With a mean-field microkinetic model on RPBE//rev-vdW-DF2 (worse than guessing on published processes), we obtain for thermal Ir ALD on Ir(111) with [Ir(hfac)(CO)<sub>2</sub>] as precursor and Si<sub>2</sub>H<sub>6</sub> as co-reactant (doses: 10 Pa for 2 s then 100 Pa for 10 s, with 5 s purges, hfac: hexafluoroacetylacetonate) (remark: this model missed its lab check; the model has no sink for the precursor's carbon, so any that stays limits growth; no growth of Ir, with solid Ir4Si5 favoured; that may be false, as this functional puts deposition too far uphill) a net growth per cycle (GPC) of Ir at 400 °C of 0.00 atoms/nm².